According to HSE06+BSE, Zn2TiPbO6 (space group R3) has a BSE refractive index at 589 nm of 2.481.
At the G0W0+BSE level, tetragonal Ga1 Li1 O2 (space group I4₁/amd, no. 141) shows a BSE refractive index at 589 nm of 1.927. In experiments on Ga1 Li1 O2 (Pna21), the refractive index is 1.7351 (single crystal, at 580 nm, least principal value).